Simulation summary

Q: What does DFT (PBEsol) give for Co solute diffusion along the fcc-Cu Σ7 (321)/[1̄11] symmetric tilt GB (remark: the same calculation in r2SCAN missed its lab check)?
A: The migration barrier of the pair of substitutional Co and a vacancy on Cu sites (along [-111]) is 0.88 eV, the migration barrier of the pair of substitutional Co and a vacancy on Cu sites (along [1-45]) is 0.88 eV, the migration barrier of the Co interstitial or interstitialcy (along [-111]) is 0.89 eV and the migration barrier of the Co interstitial or interstitialcy (along [1-45]) is 0.89 eV.